missing O atom with H added, near the boundary of amorphous HfO2 on amorphous SiO2, a-SiO2 side of interface 1, d = 5.5 Å
functional: HISS
remark: one site in one model; not checked against measurements
ΔE of the passivation reaction with H2 molecules as reference, EF = midgap of a-HfO2 (ΔE < 0 exothermic): 0.14 eV

N_O with added H near the a-Al2O3/a-InGaZn4O7 interface, a-InGaZn4O7 side of interface 1, d = 2.2 Å
functional: hybrid DFT (HSE06)
remark: one site in one model; includes a wider rearrangement of the stack; the passivant doesn't stay bonded at the defect; its depth differs with its charge; not checked against measurements
ΔE of the passivation reaction with H2 molecules as reference, EF = midgap of a-InGaZn4O7 (ΔE < 0 exothermic): -1.45 eV

an O vacancy with added 2 H near the interface of Si4O5N2 on Si(001), 0.6 Å into the Si from interface 2
functional: hybrid DFT (HSE06)
remark: one site in one model; a nearby site is lower; a lower state of another sort isn't counted; not checked against measurements
defect passivation energy with chemical potentials set by H2 molecules (Fermi energy at Si midgap, negative if exothermic): 0.12 eV